Calculated properties

Formula & Space group & Case & Functional & Remark & Result \\
\hline
VN & P-6m2 & Cu on V's site, rich limits set by the pure elements or spontaneous vacancies, ignoring other compounds & PBEsol on r²SCAN geometries & not checked against measurements & solution energy of Cu under V-rich conditions, relative to bulk Cu 4.73 eV; solution energy of Cu under N-rich conditions, relative to bulk Cu 1.98 eV \\
an extra Ir atom in amorphous Ti47N33O20 & - & relaxed from the largest voids, mean over sites & PBEsol on r²SCAN geometries & not checked against measurements; a learned potential made the glass & dissolution energy relative to bulk Ir 1.17 eV \\
TaC & Fm-3m, no. 225 & interstitial ruthenium atom & optB86b-vdW on r²SCAN geometries & not checked against measurements & dissolution energy of Ru, referenced to bulk Ru 8.95 eV \\
Al3Sc & Pm-3m, no. 221 & sulfur trapped by the aluminum vacancy, S neighboring 8 Al and 4 Sc, vacancy creation included, reference states: S2(g) for added S, elemental aluminum for removed Al & PBEsol on rescaled r²SCAN geometries & not checked against measurements & solution energy without ZPE correction -0.31 eV; zero-point-corrected dissolution energy (zero-point term from r²SCAN) -0.30 eV \\